## α-cristobalite SiO2(101) with 4.9 single silanols per nm², etch step (*NH)(*O)2SiF + HF(g) → (*NH)(*O)SiF2 + *OH (HF breaking the Si-O back bond; NH in place of one of the site's O neighbours), 1.63 nm² cell
r2SCAN+rVV10 results
remark: charges from the smooth valence density
total Bader charge of the gas-derived atoms in the adsorbed product state: -0.17 e